First-principles data

(11-20)-oriented Ba2AuCuAs2 surface (P-6m2, hexagonal), 11.0 Å thick film | hybrid DFT (HSE06) (remark: doubtful: it includes the strain energy of another functional's geometry) | E_surf 0.67 J/m^2
(100)-oriented Ga4Al2AsSb5 surface (C2, monoclinic), 12.8 Å thick film | PET-OMAD-S (machine-learned potential) | E_surf 0.56 J/m^2
Pd4BiAs3 (Imm2), (010) surface, 12.0 Å film | BEEF-vdW (remark: doubtful: it includes the strain energy of another functional's geometry) | E_surf 0.92 J/m^2
BaAg2SiSe2Te2 (C2), (100) surface, 7.3 Å film | DFT (r2SCAN) | E_surf 0.23 J/m^2
(111)-oriented Mg2Sc6N surface (Fm-3m, cubic), 10.4 Å thick film | MACE-MPA-0 (machine-learned potential) | E_surf 1.06 J/m^2
Fr2NiCl6 (Fm-3m), (110) surface, 10.9 Å film | DFT (PBEsol) | E_surf 0.11 J/m^2
(001)-oriented Hf2Ta2C3 surface (C2/m, monoclinic), 10.6 Å thick film | PET-OMAD-S (machine-learned potential) | E_surf 2.36 J/m^2
(010)-oriented Mg2ZnSi surface (Amm2, orthorhombic), 7.8 Å thick film | MS-PBEl (remark: doubtful: it includes the strain energy of another functional's geometry) | E_surf 0.91 J/m^2
(101)-oriented MgHf4In5 surface (P4/mmm, tetragonal), 6.1 Å thick film | hybrid DFT (HSE06) (remark: doubtful: it includes the strain energy of another functional's geometry) | E_surf 1.46 J/m^2
(311)-oriented L12 Ni3Fe surface (Pm-3m, cubic), 4.2 Å thick film | SevenNet-l3i5 (machine-learned potential) | E_surf 1.98 J/m^2
(101)-oriented PtAl4Ge surface (P4/mmm, tetragonal), 13.8 Å thick film | DFT-LDA (remark: doubtful: it includes the strain energy of another functional's geometry) | E_surf 1.01 J/m^2
(110)-oriented LaPdIn4 surface (Cmcm, orthorhombic), 13.2 Å thick film | DFT (r2SCAN) | E_surf 0.91 J/m^2
(11-20)-oriented Ti6NO2 surface (P-31m, trigonal), 5.1 Å thick film | DFT (PBEsol) | E_surf 2.77 J/m^2
(110)-oriented Pb6S5Te surface (P2/m, monoclinic), 7.3 Å thick film | DFT (PBEsol) | E_surf 0.39 J/m^2
(100)-oriented CsK2Au2 surface (Cmc21, orthorhombic), 10.3 Å thick film | PET-MAD-S 1.6 (machine-learned potential) | E_surf 0.23 J/m^2
(100)-oriented SrMg2Zn2 surface (I4/mmm, tetragonal), 13.3 Å thick film | DFT (r2SCAN) | E_surf 0.80 J/m^2
CdZn3Se2Te2 (R3m), (11-20) surface, 4.2 Å film | DFT (r2SCAN) | E_surf 0.26 J/m^2
RuRh3 (P63/mmc), (0001) surface, 6.5 Å film | rev-vdW-DF2 (remark: doubtful: it includes the strain energy of another functional's geometry) | E_surf 2.60 J/m^2
(110)-oriented Ba5AuAg4 surface (P4/mmm, tetragonal), 11.3 Å thick film | HISS (remark: doubtful: it includes the strain energy of another functional's geometry) | E_surf 0.42 J/m^2
TiPt7 (I4/mmm), (100) surface, 9.7 Å film | SG4 (remark: doubtful: it includes the strain energy of another functional's geometry) | E_surf 2.45 J/m^2
(100)-oriented Zr4PtCu surface (I422, tetragonal), 13.3 Å thick film | hybrid DFT (HSE06) (remark: doubtful: it includes the strain energy of another functional's geometry) | E_surf 1.87 J/m^2
(010)-oriented CoGa2 surface (Fddd, orthorhombic), 6.5 Å thick film | MACE-MPA-0 (machine-learned potential) | E_surf 1.33 J/m^2
(110)-oriented K3In2Br5 surface (I4/mmm, tetragonal), 9.8 Å thick film | PET-OMat-S (machine-learned potential) | E_surf 0.08 J/m^2
CaZn2GaAl (Imm2), (100) surface, 6.1 Å film | vdW-DF-cx (remark: doubtful: it includes the strain energy of another functional's geometry) | E_surf 1.40 J/m^2
(110)-oriented La5Cu4Zn surface (P4/mmm, tetragonal), 7.6 Å thick film | DFT (PBEsol) | E_surf 0.92 J/m^2
(001)-oriented Cd2CuP2O8 surface (P-1, triclinic), 13.0 Å thick film | DFT (r2SCAN) | E_surf 0.45 J/m^2
(100)-oriented CrFeCo2 surface (I-4m2, tetragonal), 5.2 Å thick film | DFT (PBEsol) (remark: doubtful) | E_surf 3.28 J/m^2
(100)-oriented CrRu2 surface (C2/m, monoclinic), 18.5 Å thick film | r2SCAN+rVV10 | E_surf 3.25 J/m^2
(010)-oriented RbSr2TaO5 surface (Immm, orthorhombic), 12.5 Å thick film | r2SCAN+rVV10 | E_surf 1.22 J/m^2
(110)-oriented VIr2Zn surface (P4/mmm, tetragonal), 5.9 Å thick film | hybrid DFT (HSE06) (remark: doubtful: it includes the strain energy of another functional's geometry) | E_surf 2.69 J/m^2
(110)-oriented AuAsTe surface (P21/c, monoclinic), 8.4 Å thick film | PET-MAD-S 1.6 (machine-learned potential) | E_surf 0.45 J/m^2
(101)-oriented Nb4GaGe surface (P4/mcc, tetragonal), 6.0 Å thick film | hybrid DFT (HSE06) (remark: doubtful: it includes the strain energy of another functional's geometry) | E_surf 2.32 J/m^2